compound  space group  theory  remark  result
Li2Fe2Si4O11  P-1  r²SCAN+U  -  electrons per atom (filled shells, Fe 3d) 6.2; band centre from the valence band top (filled shells, Fe 3d) -3.31 eV; electrons per atom (filled shells, Si 3p) 0.9; band centre from the valence band top (filled shells, Si 3p) -6.74 eV; electrons per atom (filled shells, O 2p) 5.2; band centre from the valence band top (filled shells, O 2p) -4.94 eV
cesium sodium chromium oxide CsNa2CrO4  No. 121  r²SCAN+U  -  hole mass (in the ab plane) 5.7 m_e
Tl2Mn2SnS6  C2/m  hybrid DFT (HSE06)  -  computed gap of one spin 1.37 eV
Ba2Ag2CuMgF14  No. 15  DFT (r2SCAN)  -  bulk modulus 63 GPa
rubidium europium bismuth antimonide Rb2Eu2BiSb  No. 99  hybrid DFT (HSE06)  -  computed least direct gap 1.54 eV
Sc-Mg-Zr compound ScMg4Zr  No. 47  DFT (r2SCAN)  -  states at the Fermi level 0.87 per eV per atom
NpOF  Pmmn  DFT (r2SCAN)  -  energy above hull 0.0 meV/atom; cohesive energy 6.53 eV/atom; density 9.76 g/cm³; formation energy with spin-orbit coupling -3.757 eV/atom
SmAg(C2O4)(SO4)·2H2O  No. 14  r²SCAN+rVV10 shifted to the HSE06 gap  -  refractive index at 589 nm (along b) 1.70; refractive index at 589 nm (at 19° from a) 1.72; refractive index at 589 nm (at 26° from c) 1.75
titanium nickel telluride Ti6NiTe2  No. 189  DFT (r2SCAN)  -  nearest neighbours (Ti–Ni) 2.44 Å; nearest neighbours (Ti–Te) 2.80 Å
strontium nickel arsenide Sr2NiAs2  No. 12  DFT (r2SCAN)  -  mean Bader charge (Sr) 1.39 e; mean Bader charge (Ni) -0.31 e; mean Bader charge (As) -1.24 e
strontium molybdenum oxide Sr2MoO4  No. 71  r²SCAN+U  -  elastic constant (C11) 333 GPa; elastic constant (C12) 55.9 GPa; elastic constant (C13) 79.5 GPa; elastic constant (C22) 260 GPa; elastic constant (C23) 86.2 GPa; elastic constant (C33) 244 GPa
C3H8N10O  No. 2  r²SCAN+rVV10  -  mean Bader basin volume (C) 5.9 Å³; mean Bader basin volume (H) 3.1 Å³; mean Bader basin volume (O) 17.6 Å³; mean Bader basin volume (N) 13.2 Å³
C8H5CuN7O2  P-1  r²SCAN+rVV10  -  bulk over shear modulus 2.42; longitudinal sound speed 4.07 km/s; transverse sound speed 2.10 km/s; mean sound speed 2.35 km/s; Debye temperature 317 K; minimum lattice thermal conductivity 0.94 W/(m K)
erbium vanadium fluoride ErVF6  No. 225  r²SCAN+U  4f levels left out  computed band gap 1.72 eV
K2Nd(NO3)5·2H2O  Fdd2  DFT (r2SCAN)  -  field gradient Vzz (K) 0.97 ×10²¹ V/m²; field gradient's asymmetry (K) 0.63; quadrupole coupling size (K) 1.41 MHz; highest NQR line (K) 0.750 MHz
Fe-Al compound Fe5Al8  No. 217  DFT (r2SCAN)  metallic, and in good metals electrons carry most of the heat  bulk over shear modulus 2.41; longitudinal sound speed 6.55 km/s; transverse sound speed 3.39 km/s; mean sound speed 3.79 km/s; Debye temperature 479 K; minimum lattice thermal conductivity 1.3 W/(m K)
Ca-Ag-Au compound CaAg3Au  No. 107  DFT (r2SCAN)  -  states at Fermi level with spin-orbit coupling 0.39 per eV per atom
Ta3Te2Se4  P-6m2  r²SCAN+rVV10  -  nearest neighbours (Ta–Se) 2.61 Å; nearest neighbours (Ta–Te) 2.77 Å
Ir-Pd-In compound IrPd2In4  No. 139  DFT (r2SCAN)  -  computed band gap 0.00 eV
barium silver gold silicide Ba2AgAu6Si  No. 166  DFT (r2SCAN)  -  resistivity times mean free path along worst axis 37.5 ×10⁻¹⁶ Ω m²
UHIBr  R3m  r²SCAN+rVV10  -  quadrupole coupling size (I) 153 MHz; highest NQR line (I) 45.9 MHz; field gradient Vzz (Br) 2.34 ×10²¹ V/m²; field gradient's asymmetry (Br) 0.08; quadrupole coupling size (Br) 17.5 MHz; highest NQR line (Br) 8.74 MHz
elpasolite Cs2NaGdCl6  -  r²SCAN+rVV10  -  computed least direct gap 4.43 eV
HoAlO3  Pnma  DFT (r2SCAN)  -  mean Bader basin volume (Ho) 12.2 Å³; mean Bader basin volume (Al) 3.1 Å³; mean Bader basin volume (O) 11.7 Å³
LaP5O14  No. 14  DFT (r2SCAN)  -  distance to the next conduction band 0.00 eV; hole mass 25 m_e; hole density of states mass 11 m_e; effective density of valence states at 300 K 8.9e+20 per cm³; distance to the next valence band 0.00 eV